Q: What does LAK ΔSCF on r²SCAN geometries give for an O atom (neighbours Zn at 1.97 Å (which has 4 O), Zn at 2.00 Å (4 O), Zn at 2.05 Å (4 O), Zn at 2.16 Å (4 O); 1.97 Å from the defect) at an O vacancy (charge +2; the missing O was bonded to 2 In and 2 Zn; nearest metals Zn at 1.8 Å, Zn at 2.4 Å, In at 2.6 Å, Zn at 2.6 Å and In at 2.7 Å) in amorphous In-Zn oxide (In:Zn = 1:3) (remark: not checked against measurements; a learned potential made the glass; without the cell's charged background, about 0.2 eV higher per unit of positive charge)?
A: The O 1s core-level shift (CLS) from the mean O binding energy in the pristine film is 0.63 eV.

Q: What does HSE06 ΔSCF on r²SCAN+rVV10 geometries give for an O atom (in C2H8NOSi; bonded to H and Si; accepting an H bond from O, donating an H bond to O) of the adsorbed product of the step O-SiH(NMe2)2* + H2O → O-SiH(NMe2)(OH)* + HNMe2 (earlier: SiH(NMe2)3 binds at O-H and loses NMe2 as HNMe2) on OH-terminated amorphous SiO2 (4.1 OH nm⁻²) (areal coverage of 0.69 per square nanometer) (remark: not checked against measurements; one small patch, and a learned potential made the glass; the surface is metastable, as it has a lower form; the product may have lower forms)?
A: The O 1s chemical shift referenced to the oxygen atom bonded to 2 H in the free H2O molecule is -1.86 eV.

Q: What does r²SCAN ΔSCF give for an O atom (neighbours In at 2.12 Å (which has 4 O), In at 2.16 Å (5 O), In at 2.19 Å (5 O), In at 2.55 Å (5 O); 2.62 Å from the defect) at interstitial H (charge -1; as H on metal; nearest metals In at 1.8 Å, In at 2.0 Å, In at 2.8 Å, In at 3.2 Å and In at 3.3 Å) in amorphous In2O3 (remark: not checked against measurements; a learned potential made the glass; usually not the lowest form at this charge; without the cell's charged background, about 0.2 eV higher per unit of positive charge)?
A: The O 1s core-level shift (CLS) from the mean O binding energy in the pristine film is -0.21 eV.

Q: What does LAK ΔSCF on r²SCAN geometries give for an O atom (neighbours Ga at 1.87 Å (which has 4 O), Ga at 1.92 Å (5 O), In at 2.09 Å (5 O); 2.91 Å from the defect) at an O vacancy (charge 0; the missing O was bonded to 2 In and 1 Ga; nearest metals In at 1.4 Å, Ga at 1.7 Å, In at 2.2 Å, Ga at 3.7 Å and Ga at 3.7 Å) in amorphous InGaZnO4 (remark: not checked against measurements; a learned potential made the glass)?
A: The O 1s core-level shift (CLS) from the mean O binding energy in the pristine film is 0.09 eV.

Task: estimate the HSE06 ΔSCF on r²SCAN geometries result for the O atom (of those within 4 Å) whose 1s level changes most at an O vacancy holding one H (charge -1; with two electrons trapped on metals) in a-InZnO (In:Zn = 1:5) (remark: not checked against measurements; a learned potential made the glass; without the cell's charged background, about 0.2 eV higher per unit of positive charge; most sites may ionize in a larger cell; most sites are probably less stable than at charge +1).
Answer: O 1s BE shift vs. the defect-free film's O mean (average of 5 sites) -0.44 eV, ΔBE(O 1s) relative to the O mean in the defect-free film (min of 5 sites) -0.82 eV and shift in O 1s core-electron binding energy (ΔCEBE) from the O average of the film without defects, maximum of 5 sites -0.13 eV

Task: estimate the r²SCAN ΔSCF result for an O atom (neighbours Ga at 1.84 Å (which has 4 O), In at 2.10 Å (4 O), In at 2.20 Å (5 O); 2.59 Å from the defect) at an O vacancy holding one H (charge -1; as H on metal; the missing O was bonded to 2 In and 2 Zn; nearest metals Zn at 1.5 Å, Zn at 2.1 Å, In at 2.5 Å, In at 2.5 Å and In at 2.9 Å) in amorphous multicomponent oxide with In, Ga and Zn cations in a mole ratio of 2:1:1 (remark: not checked against measurements; a learned potential made the glass; it may ionize in a larger cell; metals trap two of the electrons, and in HSE06 such forms are almost never as stable as charge +1; includes a lasting rearrangement of the glass; without the cell's charged background, about 0.2 eV higher per unit of positive charge).
Answer: O 1s core-level shift (CLS) from the mean O binding energy in the pristine film 0.50 eV

Task: estimate the r²SCAN ΔSCF on r²SCAN+rVV10 geometries result for an O atom (in C6H18N3O3Zr; bonded to C and O) of the adsorbed product of the step O-Zr(NMe2)3* + O3 → O-Zr(NMe2)2(NMeCH2-OOOH)* (earlier: Zr(NMe2)4 binds at O-H and loses NMe2 as HNMe2) on hydroxylated m-ZrO2(-111) at a bridging OH coverage of 4.5 nm⁻² (areal coverage of 0.75 per square nanometer) (remark: not checked against measurements; the product may have lower forms; less sure, as electrons probably drifted into a level that the hole pulls down).
Answer: ΔBE(O 1s) vs. O bonded to O in O3(g) -3.57 eV and core-hole relaxation part of ΔE_B(O 1s) w.r.t. O bound to a neighbouring O in gas-phase O3 -2.60 eV

Q: What does HSE06 ΔSCF on r²SCAN geometries give for an O atom (of a hydroxyl; neighbours Ga at 1.90 Å (which has 4 O), Zn at 2.00 Å (4 O); H at 0.974 Å; 0.97 Å from the defect) at interstitial H (charge -1; as a hydroxyl; nearest metals Ga at 2.4 Å, Zn at 2.7 Å, Ga at 2.8 Å, Zn at 2.8 Å and Zn at 3.0 Å) in amorphous multicomponent oxide with In, Ga and Zn cations in a mole ratio of 3:1:1 (remark: a learned potential made the glass; it may ionize in a larger cell; metals trap two of the electrons, and in HSE06 such forms are almost never as stable as charge +1; includes a lasting rearrangement of the glass; without the cell's charged background, about 0.2 eV higher per unit of positive charge)?
A: The O 1s core-level shift (CLS) from the mean O binding energy in the pristine film is 1.46 eV.

Q: What does HSE06 ΔSCF on r²SCAN geometries give for an O atom (neighbours Ga at 1.88 Å (which has 4 O), Zn at 1.96 Å (4 O), Zn at 2.09 Å (4 O), Zn at 2.18 Å (4 O); 2.66 Å from the defect) at an O vacancy (charge +2; the missing O was bonded to 1 Ga and 2 Zn; nearest metals Zn at 2.3 Å, Zn at 2.6 Å, Zn at 2.7 Å, Zn at 2.7 Å and Ga at 3.1 Å) in amorphous Ga-Zn oxide (Ga:Zn = 1:5) (remark: not checked against measurements; a learned potential made the glass; includes a lasting rearrangement of the glass; without the cell's charged background, about 0.2 eV higher per unit of positive charge)?
A: The O 1s core-level shift (CLS) from the mean O binding energy in the pristine film is 0.31 eV.

Task: estimate the PBEsol ΔSCF on r²SCAN geometries result for Na on Ga's site in beta-Ga2O3 (C2/m) (charge -2, on the Ga site with 6 O at 1.94 to 2.07 Å, atom: O with 2 Ga at 1.78 Å and 1 Na at 2.11 Å, 2.1 Å from the defect) (remark: such values missed their lab check).
Answer: ΔE_B(O 1s) relative to the same site in the perfect lattice -1.64 eV and ΔE_B(O 1s) relative to the perfect-crystal O site average -1.53 eV

Task: estimate the r²SCAN ΔSCF result for the titanium-oxygen pair (Ti(Hf)–O(i)) in baddeleyite-type HfO2 (charge 0, on the O site with 3 Hf at 2.04 to 2.14 Å, atom: O with 1 O at 1.49 Å and 2 Hf at 2.16 to 2.17 Å, part of the defect) (remark: such values missed their lab check).
Answer: ΔE_B(O 1s) relative to the perfect-crystal O site average 1.87 eV, initial-state term of ΔE_B(O 1s) (reference: mean over O sites in the perfect lattice) 1.91 eV and core-hole screening component of the O 1s XPS chemical shift with respect to the mean over oxygen sites in the defect-free crystal -0.04 eV

Q: What does PBEsol ΔSCF on r²SCAN geometries give for the boron-oxygen pair (B(Ga)–O(As)) in zinc-blende GaAs (charge -1, atom: O with 1 B at 1.31 Å and 1 Ga at 1.97 Å, part of the defect) (remark: such values missed their lab check; one k-point can split like atoms by about 0.3 eV; less sure, as charge may have moved towards the hole)?
A: The O 1s BE shift referenced to the oxygen-on-arsenic defect with charge +1 is -0.14 eV.

Q: What does PBEsol ΔSCF on HSE06 geometries give for an O atom (bonded to 1 Zn at 1.89 Å, 1 Mg at 1.98 Å and 1 In at 2.05 Å; bonded to the added Mg; 2.1 Å into the amorphous InGaZnO4 from the interface) at Mg on Ga's site with added H (charge 0; 4.3 Å into the amorphous InGaZnO4 from the interface) in a stack of a-SiO2 on a-InGaZnO4 (model 2) (remark: atoms' shifts narrowly missed their lab check; one small model of the interface)?
A: The defect-induced shift in the O 1s binding energy of the same atom is -0.78 eV, the O 1s core-level shift in the initial-state approximation, with respect to the same atom in the absence of the defect is -0.79 eV and the screening part of the defect-induced O 1s core-level shift (same atom, with vs. without the defect) is 0.01 eV.

Task: estimate the r²SCAN ΔSCF result for an O atom (neighbours Zn at 1.91 Å (which has 4 O), Zn at 1.93 Å (3 O), In at 2.19 Å (5 O), In at 2.41 Å (6 O); 3.43 Å from the defect) at an O vacancy (charge +2; the missing O was bonded to 2 In and 1 Zn; nearest metals In at 2.0 Å, In at 2.1 Å, Zn at 2.8 Å, Zn at 3.3 Å and Zn at 3.5 Å) in a-InZnO (In:Zn = 1:1) (remark: not checked against measurements; a learned potential made the glass; without the cell's charged background, about 0.2 eV higher per unit of positive charge).
Answer: O 1s core-level shift (CLS) from the mean O binding energy in the pristine film 0.44 eV

Q: What does r²SCAN ΔSCF on HSE06 geometries give for an O atom (bonded to 2 Si at 1.61 to 1.64 Å with an angle of 151°; 4.1 Å from the defect's centre; 0.9 Å into the amorphous SiO2 from the interface) at a Si dangling bond (backed by three Si, a centre of the Pb family) (charge +1; 1.2 Å into the Si from the interface) in a stack of SiO2/Si(111) stack (remark: atoms' shifts narrowly missed their lab check; one small model of the interface; a final state kept from drawing electrons into an empty level)?
A: The defect-induced shift in the O 1s binding energy of the same atom is 0.29 eV.

Q: What does r²SCAN ΔSCF on HSE06 geometries give for an O atom (bonded to 1 Ga at 1.92 Å, 2 Zn at 1.99 to 2.17 Å and 1 In at 2.29 Å; 2.4 Å from the defect's centre; 5.0 Å into the amorphous InGaZnO4 from the interface) at an O vacancy (charge +2; 6.4 Å into the amorphous InGaZnO4 from the interface) in a stack of amorphous Al2O3 on amorphous InGaZnO4 (remark: atoms' shifts narrowly missed their lab check; one small model of the interface; includes a wider rearrangement of the stack; atoms move off their sites; the defect has rebonded away from its first site)?
A: The defect-induced shift in the O 1s binding energy of the same atom is 1.16 eV.

Task: estimate the HSE06 ΔSCF on r²SCAN geometries result for an O atom (neighbours Zn at 1.97 Å (which has 4 O), Zn at 2.00 Å (4 O), Zn at 2.01 Å (4 O), Zn at 2.03 Å (4 O)) in amorphous multicomponent oxide with In, Ga and Zn cations in a mole ratio of 1:1:2 (undefected host, quenched structure no. 3) (remark: not checked against measurements; a learned potential made the glass).
Answer: O 1s core-level shift (CLS) from the mean O binding energy in the pristine film -0.30 eV

Task: estimate the r²SCAN ΔSCF result for an O atom (of a hydroxyl; neighbours Zn at 1.99 Å (which has 5 O), In at 2.21 Å (6 O), In at 2.45 Å (6 O); H at 0.967 Å; 0.97 Å from the defect) at interstitial H (charge +1; as a hydroxyl; nearest metals Zn at 2.5 Å, Ga at 2.5 Å, In at 2.6 Å, In at 2.8 Å and In at 2.9 Å) in amorphous multicomponent oxide with In, Ga and Zn cations in a mole ratio of 3:1:2 (remark: a learned potential made the glass; without the cell's charged background, about 0.2 eV higher per unit of positive charge).
Answer: O 1s core-level shift (CLS) from the mean O binding energy in the pristine film 1.63 eV

Task: estimate the HSE06 ΔSCF on r²SCAN+rVV10 geometries result for an O atom (bonded to H and C; donating an H bond to F) of intact adsorbed HCOOH on amorphous Al2O3 with 7.2 F atoms/nm² (areal coverage of 0.90 per square nanometer) (remark: not checked against measurements; one small patch, and a learned potential made the glass; the surface is metastable, as it has a lower form; less sure, as electrons probably drifted into a level that the hole pulls down).
Answer: O 1s core-electron binding energy shift (ΔCEBE) relative to the O with bonded neighbours H and C in HCOOH vapour 0.70 eV

Q: What does HSE06 ΔSCF give for an O atom (bonded to 3 Al at 1.73 to 1.89 Å; 2.2 Å from the defect's centre; 3.0 Å into the amorphous Al2O3 from the interface at the Ga face (0001) of GaN) at an O vacancy (charge 0; 3.6 Å into the amorphous Al2O3 from the interface at the Ga face (0001) of GaN) in a stack of Al2O3 on GaN(0001) (remark: atoms' shifts narrowly missed their lab check; one small model of the interface; the glass has partly ordered)?
A: The defect-induced shift in the O 1s binding energy of the same atom is 0.14 eV.

Q: What does HSE06 ΔSCF on r²SCAN geometries give for an O atom (neighbours Ga at 1.90 Å (which has 5 O), In at 2.04 Å (6 O), In at 2.07 Å (5 O); 3.62 Å from the defect) at an O vacancy (charge 0; the missing O was bonded to 1 In and 2 Ga; nearest metals Ga at 1.4 Å, Ga at 2.0 Å, In at 2.1 Å, Ga at 3.4 Å and Ga at 3.4 Å) in a-InGaO (In:Ga = 1:2) (remark: not checked against measurements; a learned potential made the glass)?
A: The O 1s core-level shift (CLS) from the mean O binding energy in the pristine film is -0.48 eV.

Q: What does PBEsol ΔSCF on HSE06 geometries give for an O atom (bonded to 1 Si at 1.57 Å and 1 Hf at 1.94 Å with an angle of 162°; 2.8 Å from the defect's centre; 0.7 Å into the amorphous SiO2 from the interface) at an O vacancy (charge 0; 1.8 Å into the monoclinic HfO2 from the interface) in a stack of interface model of monoclinic HfO2(001) on a-SiO2 (remark: atoms' shifts narrowly missed their lab check; one small model of the interface)?
A: The defect-induced shift in the O 1s binding energy of the same atom is -0.05 eV, the O 1s core-level shift in the initial-state approximation, with respect to the same atom in the absence of the defect is 0.13 eV and the screening part of the defect-induced O 1s core-level shift (same atom, with vs. without the defect) is -0.18 eV.

Task: estimate the r²SCAN ΔSCF on HSE06 geometries result for an O atom (bonded to 2 Si at 1.62 to 1.65 Å with an angle of 139°; 3.3 Å from the defect's centre; 0.6 Å into the amorphous SiO2 from the Si/SiO2 interface at the channel's lower face) at a Si dangling bond (backed by three Si, a centre of the Pb family) (charge 0; spin moment 1 μB; 0.9 Å into the Si from the Si/SiO2 interface at the channel's lower face) in a stack of HfO2/SiO2 on Si(110) (remark: atoms' shifts narrowly missed their lab check; one small model of the interface; the mean of any spin-split line).
Answer: defect-induced shift in the O 1s binding energy of the same atom 0.01 eV

Q: What does PBEsol ΔSCF on r²SCAN+rVV10 geometries give for a surface O atom (bonded to 4 La; 0.8 Å below the adsorbate-free surface's top heavy atom; one of 3 alike) beside the adsorbed product of the step HfCl4 → HfCl3* + Cl* on bare hexagonal La2O3(0001) (coverage 0.83 per nm²) (remark: its lab check passed, but had no case like this; the substrate's O line converged slowly; the product may have lower forms; a little less sure, as it converged slowly)?
A: The O 1s CLS relative to the substrate component is -0.10 eV.